With PBE, we obtain for gallium mononitride (GaN) (+1.5% biaxial strain in the (11-20) plane) a ΔE vs. the undeformed cell of 5.039 meV per atom and an average in-plane stress (tensile positive) of 5.413 GPa.